First-principles data

Zr$_{6}$AlP$_{2}$ (P-62m, #189)
functional: DFT (r2SCAN)
Im ε$_{inter}$ at ħω = 3 eV: 14
Im ε$_{inter}$ at ħω = 5 eV: 9.6